{"formula": "BaTiO3", "sg": "P4mm", "case": "cleavage on the (101) plane, tetragonal perovskite structure, cut between atomic planes 0.05 Å apart, with O outermost on both sides", "xc": "r²SCAN", "remark": "in r2SCAN the structure is unstable, or nearly so, even before it's strained; on a k-mesh that may miss the band edges", "calculated bandgap at a rigid opening displacement of 0.15 Å [eV]": 2.19, "calculated bandgap at a rigid opening displacement of 0.3 Å [eV]": 2.04, "calculated bandgap at a rigid opening displacement of 0.45 Å [eV]": 1.87, "calculated bandgap at a rigid opening displacement of 0.6 Å [eV]": 1.68, "calculated bandgap at a rigid opening displacement of 0.8 Å [eV]": 1.44, "calculated bandgap at a rigid opening displacement of 1.05 Å [eV]": 1.13}
{"formula": "Ta2Si", "sg": "I4/mcm", "case": "Ta monovacancy neighboring N in an interstitial position (V_Ta–N_i)", "xc": "r2SCAN + defect scattering theory", "remark": "not checked against measurements; spin-orbit coupling would change it", "Tr(Δρ0)/(3c) (c → 0) [μΩ cm per at.%]": 69.9, "specific residual resistivity along the a axis (dilute limit) [μΩ cm per at.%]": 78.9, "Δρ0,c per at.% in the dilute limit [μΩ cm per at.%]": 51.9}
{"formula": "YAl3N4", "sg": "Cm", "case": "Cd dopant on an Al site (Cd_Al), ordered alloy, Wyckoff position 2a, coordinated by 4 N at an average distance of 1.96 Å", "xc": "HSE", "remark": "not checked against measurements", "zero-phonon line energy E_ZPL for capture of an electron by the defect with charge 0 [eV]": 3.09, "reorganisation energy λ for electron capture by a centre of charge 0 [eV]": 0.55, "average phonon energy for electron capture in charge state 0 [meV]": 64, "lower-bound Huang-Rhys factor for capture of an electron by the defect with charge 0": 8.7, "classical barrier height Eb for radiationless electron capture at defect charge 0 [eV]": 2.90, "PL peak position for radiative electron capture by the 0 charge state [eV]": 2.54}
{"formula": "a 3-atom Au cluster on Mo(110), with half a layer of O in threefold hollows (2×1)", "case": "unreacted with the surface", "xc": "r2SCAN+rVV10", "remark": "this method missed its lab check", "E(heaped or upright) − E(flat-lying) [eV]": 0.80}
{"formula": "polar Pca2₁ orthorhombic ZrO2", "case": "epitaxially strained to the (101) plane of the polar phase at 0% biaxial strain, in its own lowest-energy orientation", "xc": "GGA-PBEsol", "remark": "not checked against measurements", "shortest lattice parameter of the pseudocubic cell [angstrom]": 5.051, "intermediate pseudo-cubic cell parameter [angstrom]": 5.070, "largest pseudocubic lattice parameter [angstrom]": 5.256}
{"formula": "atomic O on the (111) facet of Rh precovered with 2.5 N,N′-dimethylacetamidinate ligands per square nanometre", "case": "1.57 nm² cell, Me-amd: N,N'-dimethylacetamidinate", "xc": "rev-vdW-DF2", "remark": "this method missed its lab check on clean surfaces; the clean surface's cell may differ in width", "coverage-induced change in adsorption energy from the clean surface (positive if weaker) [eV]": -0.05}
{"formula": "2H-AlN", "case": "Se dopant on a N site (Se_N), charge 0, spin 1/2, about Cs symmetry, nucleus: N with 4 Al at 1.85 to 1.90 Å, 3.25 Å from the atom with the most spin", "xc": "HSE", "¹⁴N HFC principal value Aii (lowest in magnitude) [MHz]": 29.8, "¹⁴N A-tensor eigenvalue of intermediate magnitude [MHz]": 29.9, "largest-magnitude principal value of the ¹⁴N hyperfine tensor [MHz]": 36.1, "core polarisation term of the ¹⁴N isotropic HFCC [MHz]": -1.41}
{"formula": "conversion of adsorbed NH3 and adsorbed fluorine into adsorbed NH2 and adsorbed HF on Si/Ti-terminated Ti5Si3(0001)", "xc": "RPBE//rev-vdW-DF2", "remark": "not checked against measurements; the program warned about an electronic state", "reaction energy at infinite separation of the adsorbed species [eV]": 1.73}
{"formula": "reaction Co(Cp)* → Co(cyclo[CCHCHCHCH])* + H* on Co/Si-terminated CoSi2(110)", "xc": "harmonic transition-state theory on RPBE//rev-vdW-DF2", "log10 of the forward rate constant in s⁻¹ at 200 °C": 5.3, "log10 of the forward rate constant in s⁻¹ at 300 °C": 6.8, "log10 of the forward rate constant in s⁻¹ at 400 °C": 7.9, "log10 of the reverse rate constant in s⁻¹ at 300 °C, per site at unit coverages": 6.3}
{"formula": "Ru(CH2CHCHCH2)(ads) on O-precovered Ru(10-15) with an O areal density of 8.9 × 10^14 cm⁻²", "case": "surface cell area 1.35 nm²", "xc": "RPBE//rev-vdW-DF2", "remark": "the same calculation in rev-vdW-DF2 missed its lab check on clean surfaces; the layer rearranges into a higher form than its reference, and a lower one may exist; the search may have missed a lower arrangement of the layer", "energy of formation from Ru(s), CH4(g) and H2(g) [eV]": 4.91}
{"formula": "zinc-blende AlAs", "sg": "F-43m", "case": "Ta dopant on an Al site (Ta_Al), +2 charge state, 1 × 10²⁰ defects per cm³, excluding phonon scattering by free carriers", "xc": "HSE06 (partly with r2SCAN force constants) + T-matrix and Boltzmann transport", "remark": "the same calculation in r2SCAN missed its lab check on dopants that give free carriers; the defect's scattering is probably a little low; from a small supercell, whose images affect the defect strongly", "decrease in the lattice contribution to the thermal conductivity at room temperature [%]": 75, "thermal resistivity increment ΔW (300 K) [m K/kW]": 30}
{"formula": "reaction H2* → 2 H* on Si-terminated Mo3Si(110) precovered with 17.7 H per nm²", "case": "surface cell area 1.35 nm²", "xc": "harmonic transition-state theory on RPBE//rev-vdW-DF2", "remark": "an adsorbed state may be short-lived; the layer rearranges into a higher form than its reference, and a lower one may exist; the search may have missed a lower arrangement of the layer", "log10 of the forward rate constant in s⁻¹ at 200 °C": 7.7, "log10 of the forward rate constant in s⁻¹ at 300 °C": 8.6, "log10 of the forward rate constant in s⁻¹ at 400 °C": 9.2}
{"formula": "α-quartz SiO2", "sg": "P3221", "case": "Hf on Si's site next to Sn on Si's site, charge -1, spin 1/2, about C1 symmetry, nucleus: O with 1 Si at 1.58 Å and 1 Sn at 2.02 Å, 2.02 Å from the atom with the most spin", "xc": "r2SCAN on HSE06 geometries", "remark": "a lower, rearranged state exists; in a test radical the isotropic part was over 25% off the all-electron value", "isotropic part of the ¹⁷O hyperfine tensor [MHz]": -127, "¹⁷O anisotropic HFCC A_aniso (A∥ = A_iso + 2A_aniso) [MHz]": -25.3}
{"formula": "Hf0.5Zr0.5O2:(Ga,P) in the polar Pca2₁ phase, on 3.12% and 3.12% of cation sites respectively", "case": "stress-free, Hf15Zr15GaPO64 SQS supercell, one configuration", "xc": "HSE", "remark": "not checked against measurements", "a lattice parameter [angstrom]": 5.278, "lattice parameter b [angstrom]": 5.042, "unit-cell dimension along the c axis [angstrom]": 5.073}
{"formula": "perovskite CaTiO3 with 4 Ca replaced by Ba and 4 Ti by Zr in a supercell of 8 formula units", "case": "SG P1, 1 SQS cell, unstressed", "xc": "LDA", "remark": "not checked against measurements", "calculated E_gap [eV]": 2.54}
{"formula": "amorphous In-Ga-O with In:Ga = 1:2", "case": "O atom (bonded to 2 In and 2 Ga at 1.87 to 2.33 Å), quenched structure 4, no defects", "xc": "r²SCAN", "remark": "such values missed their lab check; a learned potential made the glass", "¹⁷O QCC (C_Q) [MHz]": -1.76, "quadrupole asymmetry parameter η": 0.47}
{"formula": "CuAu-ordered Ga0.5Al0.5As", "case": "Ni dopant on a Ga site (Ni_Ga), alloy with an ordered atomic arrangement", "xc": "r2SCAN with HSE06 band edges", "remark": "this method missed its lab check", "highest stable charge q [e]": 0.00}
{"formula": "O interstitial near the o-Hf0.5Zr0.5O2(100)/a-SiO2 interface", "case": "1.3 Å from interface 1 on the a-SiO2 side, q = 0: 1 O + 1 Si neighbours, q = -2: 1 Hf + 1 Si neighbours", "xc": "HSE", "remark": "one site in one model", "total spin magnetization in charge state -1 [μB]": 1, "distance from the O atom to its nearest bonded neighbor, Si, in the -1 charge state [angstrom]": 1.779, "IAO partial charge on O (charge state -1) [e]": -0.51, "Hirshfeld spin on the main spin-bearing atom, O, q = -1 [μB]": 0.78}
{"formula": "wet-etch step in which acid hydrolysis with H3O⁺(aq) breaks the B-O bond of B(OH)2-OSi(OH)3 (model cluster for borosilicate glass)", "case": "with 4 extra explicit water molecules and 1 M etchant, via an associative route other than the lowest route identified", "xc": "r2SCAN-D4/SMD//B3LYP-D4", "remark": "this method missed its lab check; probably too high, as the hydronium must stay beside the bond", "free energy of activation ΔG_act (25 °C, max. rise from reactants or any prior minimum) [kJ/mol]": 59.5}
{"formula": "intermediate in the aqueous cleavage of the Si-O bond of Si(OH)3-OC(O)CH3 (a cluster model of deposited SiO2) by HF with H3O⁺", "case": "3 further explicit waters, etchant at 1 mol/L, its parts already together, associative path; at this point: adduct", "xc": "ωB97M-V/SMD//B3LYP-D4", "Wiberg bond index of the Si–O bond to the leaving group": 0.39, "net atomic charge of the silicon centre from intrinsic atomic orbitals [e]": 1.93, "IAO atomic charge on the departing O atom [e]": -0.56, "bond order (Wiberg) of the new Si–F linkage": 0.53}
{"formula": "zircon-type HfSiO4", "case": "Ag in an interstitial position (Ag_i)", "xc": "r2SCAN with HSE06 band edges", "remark": "a lower state may be missing; the carriers may be the host's own; such peaks were too low in GaN", "PL band maximum ħω_max for radiative capture of a VBM hole in charge state -1 [eV]": 3.16}
{"formula": "HCO on Al/Cu-terminated η2-CuAl(001) (axis setting b < c < a)", "xc": "rev-vdW-DF2", "remark": "this method missed its lab check", "energy of formation from CH4(g), H2O(g) and H2(g) [eV]": 1.05}
{"formula": "interface-adjacent H interstitial in the HfO2/GaAs(110) heterostructure", "case": "1.7 Å into the amorphous HfO2 from interface 2, the lower (110) face of GaAs against HfO2, bonded to 1 O at charge +1, bonded to 1 Ga + 1 Hf at charge -1", "xc": "HSE", "remark": "one site in one model; the H stays a proton, with its electrons on the stack's own atoms; its depth differs with its charge; this method missed its lab check", "defect effective U parameter centered on charge state 0 [eV]": -1.34}
{"formula": "RuSi", "sg": "Pm-3m", "case": "under [110] uniaxial compressive stress", "xc": "r²SCAN", "remark": "run without spin, though a magnetic state lies lower at the highest stress; past the first instability in r2SCAN", "lateral strain normal to both the load axis and [001] at 10% axial compression [%]": 5.4, "lateral strain normal to both the load axis and [001] at 12% axial compression [%]": 5.9, "lateral strain normal to both the load axis and [001] at 12.9% axial compression [%]": 6.1, "lateral strain normal to both the load axis and [001] at 14% axial compression [%]": 6.3, "lateral strain normal to both the load axis and [001] at 16% axial compression [%]": 6.7}
{"formula": "cubic In2O3", "case": "Zn dopant on an In site neighboring a N dopant on an O site (Zn_In–N_O), charge +2, spin 1, on the In site with 6 O at a mean 2.19 Å, about C1 symmetry, nucleus: In with 5 O at 2.09 to 2.18 Å, 2.68 Å from the atom with the most spin", "xc": "HSE", "remark": "the isotropic part lacks core polarization", "¹¹⁵In HFC tensor principal value closest to zero [MHz]": -10.8, "intermediate-magnitude principal value of the ¹¹⁵In hyperfine tensor [MHz]": -24.1, "¹¹⁵In HFC tensor principal value of greatest magnitude [MHz]": -25.2}
{"formula": "Y2Si2O7 in non-crystalline form", "case": "one Ne atom, at one cell's bottleneck, in a ring of 2 Y, 3 Si and 5 O atoms, centred 1.22 Å from the nearest atom of the undisturbed glass, closest contact Ne to O 2.34 Å", "xc": "PBE0-D3(BJ) on r2SCAN+rVV10 geometries", "remark": "not checked against measurements; a learned potential made the glass; bonds of the glass change", "permeation barrier (highest point on the lowest-barrier path through the glass, relative to the free gas) [eV]": 2.27, "overall diffusion barrier along the optimal minimum-energy path (MEP) through the glass, referenced to the lowest-energy site [eV]": 2.07}
{"formula": "zinc-blende Si0.5Ge0.5", "sg": "F-43m", "case": "F in an interstitial position neighboring a P dopant on a Si site (F_i–P_Si), an ordered alloy, charge 0, Cs symmetry, local vibrational mode: the 7th highest of 7, in a phonon gap", "xc": "r²SCAN", "fraction of the mode's kinetic energy localized on the defect's F atom": 0.63, "fraction of the mode's kinetic energy on a nearby Ge atom (larger contribution of 2 such atoms)": 0.07, "fraction of the mode's kinetic energy on a nearby Ge atom (smaller contribution of 2 such atoms)": 0.06, "displacement angle θ relative to ⟨110⟩ (defect F) [°]": 11}
{"formula": "free-standing (100) slab of polar orthorhombic (Pca21) ZrO2 with 6 cation layers", "case": "Ps ∥ c, 1×2 supercell, clean faces, 1 Sn-for-Zr substitution(s) per 51 Å², located in the surface cation layer", "xc": "r2SCAN+rVV10", "remark": "not checked against measurements; the doped film is only metastable", "average effective coordination number of Sn": 4.0, "average bond length around tin [angstrom]": 1.981, "average Bader charge on the tin atoms [e]": 2.40, "mean change in the vectors of bonds distant from the dopant sites [angstrom]": 0.01}
{"formula": "inward Cl diffusion step at the RuAl(110) surface terminated by Al and Ru", "case": "chlorine at 1.3 atoms/nm², surface-to-subsurface, from the lowest-energy surface site to the lowest-energy site 2.15–4.3 Å deep", "xc": "RPBE + harmonic transition-state theory on rescaled rev-vdW-DF2 geometries and vibrations", "remark": "not checked against measurements; the saddle leads to a state with a displaced host atom", "log10 k (k in s⁻¹) at 200 °C": -60.1, "log10 k (k in s⁻¹) at 300 °C": -47.5, "log10 k (k in s⁻¹) at 400 °C": -38.7}
{"formula": "H-terminated 4H-SiC(000-1) (one H per surface C atom)", "case": "etch step (*Si)3CH + H(g) → (*Si)2CH2 + *Si• (H• breaking the C-Si back bond, from the C side), 0.98 nm² surface cell", "xc": "r2SCAN+rVV10", "remark": "not checked against measurements; on the hexagonally stacked one of this polytype's two terraces", "adsorption energy E_ads before reaction (negative = exothermic) [eV]": -0.08, "reaction energy ΔEr (product relative to isolated reactants) [eV]": 0.38}
{"formula": "single added Rh atom in borophosphosilicate glass of composition B:P:Si = 3:2:14", "case": "in the 0 charge state, mean over the most stable site of each cell", "xc": "r²SCAN", "remark": "this method missed its lab check; the glass is a bond-switching model", "nearest-neighbour distance from Rh [angstrom]": 1.95}
{"formula": "adsorbate-free Cu(111)", "case": "N atom (bonded to 2 C and Si) of intact adsorbed SiH2(NMe2)2, surface coverage 1.14 nm⁻²", "xc": "RPBE ΔSCF on r2SCAN+rVV10 geometries", "remark": "its lab check passed, but had no case like this; the hole is probably overscreened in this small cell", "N 1s BE (vs. EF, one-point calibration to experiment) [eV]": 398.70}